DFT results

Ti2Au3 (P4/nmm, no. 129) / MACE-MPA-0 (machine-learned potential) / C44: 76.69 GPa / ν (Hill average): 0.338
In4GaAsSb4 (R3m, no. 160) / PET-OMAD-S (machine-learned potential) / C44: 19.22 GPa / ν (Hill average): 0.292 / hardness (Vickers, empirical estimate): 3.244 GPa / aggregate compressional wave velocity VP: 3.601 km s⁻¹ / transverse elastic wave velocity in the polycrystal: 1.951 km s⁻¹ / Debye temperature ΘD from the average sound velocity: 204.0 K